MoVS4, neutral antisite vanadium on the Mo sublattice in a sheet, 36-atom host supercell
functional: PBEsol
WF: 6.00 eV